First-principles data

## scandium beryllium carbide ScBeC in No. 187
r2SCAN meta-GGA results
phonon-limited resistivity at 300 K: 14 μΩ cm